Task: estimate the DFT-LDA result for monoclinic Ge1 Si1 W1 (Cm) (+3% strain applied along the [010] axis).
Answer: energy relative to the unstrained cell 15.70 meV/atom and uniaxial stress, positive in tension 11.96 GPa

Q: What does rev-vdW-DF2 give for rhombohedral Ge1 Sb2 Te4 (R3m) (biaxially strained by +1.5% in the (0001) plane)?
A: The energy relative to the unstrained cell is 2.721 meV/atom and the mean in-plane stress, positive in tension is 0.965 GPa.